FeB-type LaSi was studied in r2SCAN, where its density equals 5.35 g/cm3. In experiments on it, the density is 5.386 g/cm³ (orthorhombic, X-ray density).
Hg2O (P3121) was studied in r2SCAN+rVV10, where its net magnetic moment μ equals 0.00 μB per atom.
NaClO2 (C2/c) was studied in r2SCAN+rVV10, where its total (electronic + ionic) dielectric constant equals 4.4.
LaRh3Al2 (P6/mmm) was studied in r2SCAN, where its formation energy equals -0.95 eV per atom.